| Formula | Symmetry | Case | Theory | Remark | Result |
|---|---|---|---|---|---|
| Lu$_2$O$_7$Si$_2$ | C2/m, monoclinic | magnesium on the lutetium site | DFT-HSE06 | further charges may be stable | (+/2+) defect level above the top of the valence band 0.32 eV; (+/2+) defect level below the bottom of the conduction band 6.21 eV; (0/+) defect level above the top of the valence band 0.43 eV; (0/+) defect level below the bottom of the conduction band 6.11 eV; (-/0) defect level above the top of the valence band 0.93 eV; (-/0) defect level below the bottom of the conduction band 5.61 eV |
| Ba-Sr-Pt compound BaSrPt | P3m1, trigonal | - | r2SCAN+rVV10 | - | shortest Sr–Pt bond length 3.02 Å; shortest Ba–Pt bond length 3.08 Å |
| anti-Ruddlesden-Popper Ca$_4$OSb$_2$(110) | I4/mmm, tetragonal | terminated by half a layer of Ca, with Ca$_2$Sb$_2$O beneath | r2SCAN+rVV10 | - | surface formation energy 0.91 J/m2 |
| MgZnPtO$_4$ (magnesium zinc platinum oxide) | Imma, orthorhombic | (101)-oriented surface, terminated by half a layer of Mg, with Zn beneath | DFT-r2SCAN | - | offset of occupied surface levels above the VB edge 0.23 eV; average surface stress (f$_{xx}$ + f$_{yy}$)/2 (positive in tension) -1.3 N/m |
| Ca$_2$Ir$_2$Ge (calcium iridium germanide) | C2/c, monoclinic | (001)-oriented surface, terminated by half a layer of Ge, with Ca beneath | DFT-r2SCAN | - | average surface stress (f$_{xx}$ + f$_{yy}$)/2 (positive in tension) 1.9 N/m |
| AgAsPbS$_3$ | P2$_1$/c, monoclinic | nitrogen on the sulfur site, 4e (0.38, 0.72, 0.64) | DFT-HSE06 | - | (0/+) defect level above the top of the valence band 0.12 eV; (0/+) defect level below the bottom of the conduction band 1.96 eV; (-/0) defect level above the top of the valence band 0.33 eV; (-/0) defect level below the bottom of the conduction band 1.75 eV |
| InTe (indium telluride) | R3m, rhombohedral | antimony on the tellurium site, Wyckoff position 3a at (0, 0, 0.49), chemical potentials most favourable to the defect | r2SCAN+rVV10 with HSE06 band edges | - | formation energy for E$_F$ in the middle of the band gap 0.29 eV |
| KTlO$_2$ (potassium thallium oxide) | R$\bar{3}$m, rhombohedral | tin on the thallium site | r2SCAN with HSE06 band edges | further charges may be stable | (0/+) defect level below the bottom of the conduction band 0.03 eV |
| Ga$_2$Te$_3$ (gallium telluride) | Cc, monoclinic | tin on the gallium site, site at 0.03 0.25 0.5, multiplicity 4, Wyckoff letter a | r2SCAN+rVV10 with HSE06 band edges | - | PL FWHM (300 K, hole capture, initial charge 0) 0.28 eV |
| beta-As$_3$V$_4$(20$\bar{1}$) | - | V-terminated, with VAs beneath | DFT-r2SCAN | - | electron work function 3.58 eV |
| HfSeSi(001) | P4/nmm, tetragonal | Se-terminated, with Hf beneath | DFT-r2SCAN | - | electron work function 4.75 eV |
| CsCl-type CdSm(111) | Pm$\bar{3}$m, cubic | terminated by half a layer of Cd, with Sm beneath | DFT-r2SCAN | - | average surface stress (f$_{xx}$ + f$_{yy}$)/2 (positive in tension) 1.0 N/m |